Calculated properties

crystal & symmetry & method & elastic stiffness coefficient c33 [GPa] & elastic stiffness coefficient c44 [GPa] & Voigt-Reuss-Hill Poisson ratio ν_VRH \\
\hline
HfTiS4 & P-3m1 & r2SCAN+D3(BJ)-ATM & 36.36 & 10.60 & 0.212 \\